{"compound": "IrNaCs2F6", "space_group": "Fm-3m", "method": "HSE06 hybrid DFT", "theoretical smallest direct gap [eV]": 4.46}
{"compound": "Ni2SrGe", "space_group": "P63/mmc", "method": "r2SCAN meta-GGA", "E_f [eV atom⁻¹]": -0.41}
{"compound": "ordered Ba0.5Ca0.5Hg2(0001) slab", "space_group": "P6/mmm", "method": "r2SCAN meta-GGA", "workfunction [eV]": 1.89}
{"compound": "Ge4Mo3N9", "space_group": "P63/mmc", "method": "r2SCAN meta-GGA", "optical transmission window width above the lowest-energy plasmon [eV]": 0.06, "width of the hyperbolic energy window [eV]": 0.33, "C* (CIE L*C*h)": 2, "L* value": 65, "CIELAB a*": -2, "CIE b*": 0.0}
{"compound": "CuCoZr2Ge2(103) slab", "space_group": "I-42d", "system": "spin-unpolarized", "method": "r2SCAN meta-GGA", "surface energy σ [J/m²]": 2.17}
{"compound": "GaCoTaLi", "space_group": "F-43m", "method": "r²SCAN+rVV10", "modulus of rigidity (G) [GPa]": 108, "Young modulus [GPa]": 268}
{"compound": "BeGeN2", "space_group": "Pmc21", "method": "r²SCAN+rVV10", "calculated density [g cm⁻³]": 4.98, "energy above the convex hull of competing phases [meV per atom]": -174, "cohesive energy [eV atom⁻¹]": 5.22}
{"compound": "ScLiO2", "space_group": "Pnma", "method": "r²SCAN+rVV10", "compression modulus [GPa]": 116}
{"compound": "NaMgB4", "space_group": "P6/mmm", "method": "r2SCAN meta-GGA", "E_f [eV atom⁻¹]": 0.02}
{"compound": "Ge2B2As4O13", "space_group": "Pba2", "method": "HSE06 hybrid DFT", "cell volume per atom [Å³/atom]": 17.7}
{"compound": "LaSm2Th4N7", "space_group": "P1", "system": "(1-11) surface", "method": "r2SCAN meta-GGA", "surface energy σ [J/m²]": 1.31}
{"compound": "alpha-PbO", "method": "PBEsol, with HSE06's band energies", "n-type weighted mobility μn(md*/m0)^(3/2) [cm² V⁻¹ s⁻¹]": 69, "hole weighted mobility μw (mobility × DOS mass^(3/2)) [cm² V⁻¹ s⁻¹]": 86, "in-plane hole mobility (ab plane of a tetragonal, trigonal or hexagonal crystal) [cm² V⁻¹ s⁻¹]": 7, "electron mobility along the c axis of a tetragonal, trigonal or hexagonal crystal [cm² V⁻¹ s⁻¹]": 140, "ambipolar mobility μa [cm² V⁻¹ s⁻¹]": 20}
{"compound": "Mg4B6O13", "space_group": "I-43m", "method": "r²SCAN, quasi-harmonic to first order", "αV/3 at 300 K (r2SCAN) [10⁻⁶/K]": 3.1, "linear thermal expansivity α averaged from 300 K to 1000 K using the r2SCAN meta-GGA [10⁻⁶/K]": 5.4, "average Grüneisen parameter at 300 K (r2SCAN)": 0.67, "r2SCAN thermal pressure coefficient at 300 K [MPa/K]": 1.64}
{"compound": "PdHgCs2F6(210) slab", "space_group": "Fm-3m", "method": "r2SCAN meta-GGA", "valence band maximum below the vacuum level [eV]": 5.02}
{"compound": "SnBe7Te8", "space_group": "P3m1", "system": "temperature: 300", "method": "r²SCAN+rVV10", "lattice thermal conductivity along the c axis at 300 K (BTE, r2SCAN) [W/m·K]": 2.64}
{"compound": "ordered Mg0.5Hg0.25Cd0.25S", "space_group": "Amm2", "system": "temperature: 300", "method": "Boltzmann equation in PET-MAD, on a structure that the potential relaxed and DFT didn't", "average κL at 300 K (MLIP, BTE) [W/m·K]": 3.93, "largest eigenvalue of the κl tensor at 300 K (MLIP + BTE) [W/m·K]": 4.88, "phonon thermal conductivity κph in the direction where it is lowest, from the Boltzmann equation with an ML potential at 300 K [W/m·K]": 2.58, "highest-to-lowest directional ratio of lattice thermal conductivity κl at 300 K obtained by solving the BTE with a machine learning potential (MLP)": 1.90, "direction-averaged LTC in the isotopically pure limit at 300 K (MLP-based phonon BTE) [W/m·K]": 4.02, "average phonon broadening relative to mode frequency at 300 K from the BTE with a machine-learning force field [%]": 2.40}